Crystal	Symmetry	System	Method	Result
BaAl2HfO6	R32	-	PBE	unit-cell parameter a 5.393 Å; lattice parameter c 13.30 Å; density ρ 6.926 g cm⁻³; avg. NN distance r_NN 2.013 Å; distance from barium to the closest atom in its first coordination shell 2.516 Å; longest Ba–neighbour distance in the first coordination sphere 2.877 Å
Ta2S5	Cmmm	pressure: 3 GPa	r²SCAN	unit-cell parameter a 4.847 Å; cell parameter along the b axis 14.51 Å; lattice parameter c 4.709 Å; density ρ 5.238 g cm⁻³; avg. NN distance r_NN 2.361 Å; shortest distance between tantalum and a neighbouring atom 2.323 Å
Sn3ZrS8	-	2D form	PBE	unit-cell parameter a 3.685 Å; cell parameter along the b axis 12.86 Å; avg. NN distance r_NN 2.581 Å; thickness between the outermost atoms 3.008 Å
MoNbN2	P-6m2	-	PBEsol	unit-cell parameter a 2.892 Å; lattice parameter c 5.671 Å; density ρ 8.768 g cm⁻³; avg. NN distance r_NN 2.182 Å; distance from niobium to the closest atom in its first coordination shell 2.208 Å; longest Nb–neighbour distance in the first coordination sphere 2.208 Å